## GaN(000-1)-(2×2)-Ga_ad, clean surface, neutral In atom on Ga's site, 1.05 nm² cell
HSE06-D3(BJ)//r²SCAN+rVV10 results
remark: r2SCAN+rVV10 missed its lab check
segregation energy from the sixth atomic layer to an adatom's place (negative if favourable): -0.88 eV
segregation energy from the sixth atomic layer to the second atomic layer (negative if favourable): -1.13 eV
segregation energy from the sixth atomic layer to the fourth atomic layer (negative if favourable): -0.05 eV

## H-covered GaN(0001)-2×2 with N adatoms, neutral As atom on N's site, 1.05 nm² cell
ωB97M-V//r²SCAN+rVV10 results
remark: r2SCAN+rVV10 missed its lab check
segregation energy from the sixth atomic layer to an adatom's place (negative if favourable): -3.20 eV
segregation energy from the sixth atomic layer to the second atomic layer (negative if favourable): -3.98 eV
segregation energy from the sixth atomic layer to the fourth atomic layer (negative if favourable): -0.33 eV